GeMn2NiO6 (space group R-3) by r2SCAN+rVV10 -> volume 10 Å³ per atom
MnSb3V2 (space group P6_3/mmc) by r²SCAN -> density 6.85 g/cm³, energy above competing phases 48 meV/atom, cohesive energy 3.58 eV/atom, states at Fermi level 0.49 per eV per atom
CrF6NaV (space group R3) by r²SCAN -> formation energy -3.1 eV per atom
Ca3CdSn2 (space group P4/mmm) by GGA-PBEsol -> net magnetic moment 0.0 μB per atom
C4Nb11Zr3 (space group P4mm) by r²SCAN -> formation energy -0.4 eV per atom
NaTlO2 (space group R-3m) by r²SCAN -> volume 13 Å³ per atom
B2Fe3Hf (space group P6/mmm) by GGA-PBE -> net magnetic moment 0.4 μB per atom
BBiMnO4 (space group Pnma) by r2SCAN+U -> shear modulus 24.6 GPa, Young's modulus 65.6 GPa
BBeLiO3 (space group Cc) by AFQMC on cohesion (with the RPA's size correction) -> cohesive energy by AFQMC 6.01 eV per atom, share of the cohesive energy that comes from correlation 27 %
Zr5Si3C (space group P63/mcm) by r²SCAN -> net magnetic moment 0.0 μB per atom
Ba2HfSe6Ti (space group P3m1) by HSEsol -> formation energy -1.8 eV per atom
Hg3Y (space group P6_3/mmc) by GGA-PBE -> net magnetic moment 0.0 μB per atom
Bi2FeMnO6 (space group P1) by r2SCAN+U -> density 8.24 g/cm³, energy above competing phases 29 meV/atom
InCl3 (space group C2/m) by GGA-PBE -> density 2.85 g/cm³, energy above competing phases -269 meV/atom, cohesive energy 2.81 eV/atom [measured: density 3.46 g/cm³ (298 K), cohesive energy 2.92 eV per atom (heats of formation)]
Be3F2H4 (space group P1) by PBE0 -> formation energy -1.1 eV per atom
Fe2RuSi2 (space group C2/m) by GGA-PBE -> largest atomic moment 2.83 μB, magnetisation 0.41 T, size of the spin polarisation at Fermi level 66 %, lead of parallel spins over the best other order 13 meV per magnetic atom